Calculated properties

crystal & system & theory & remark & result \\
\hline
InGaZnO4 (amorphous, quench rate = 3 K/ps) & Ga atom (bonded to 4 O; 3.84 Å from the defect) at an O vacancy holding one H (charge +1; as H on metal; the missing O was bonded to 1 In, 1 Ga and 2 Zn; nearest metals Zn at 1.8 Å, In at 2.2 Å, Zn at 2.3 Å, Zn at 3.0 Å and Ga at 3.1 Å) & HSE06 on r2SCAN geometries & such values missed their lab check; a learned potential made the glass & nuclear quadrupole coupling constant C_Q of ⁷¹Ga 7.7 MHz \\
Ga2O3 in the amorphous phase & Ga atom (bonded to 4 O; 2.33 Å from the defect) at an O vacancy (charge +2; the missing O was bonded to 3 Ga; nearest metals Ga at 1.9 Å, Ga at 2.1 Å, Ga at 2.3 Å, Ga at 3.0 Å and Ga at 3.1 Å) & r²SCAN & such values missed their lab check; a learned potential made the glass; includes a lasting rearrangement of the glass & nuclear quadrupole coupling constant C_Q of ⁷¹Ga 29.4 MHz; quadrupole asymmetry parameter η 0.65 \\
amorphous indium gallium zinc oxide with an atomic ratio of In:Ga:Zn = 2:2:1 & Ga atom (bonded to 4 O; 2.39 Å from the defect) at interstitial H (charge -1; as H on metal; nearest metals Ga at 1.6 Å, Ga at 2.4 Å, Zn at 2.5 Å, Zn at 3.0 Å and In at 3.5 Å) & LAK on r2SCAN geometries & such values missed their lab check; a learned potential made the glass; usually not the lowest form at this charge; includes a lasting rearrangement of the glass & nuclear quadrupole coupling constant C_Q of ⁷¹Ga 27.2 MHz \\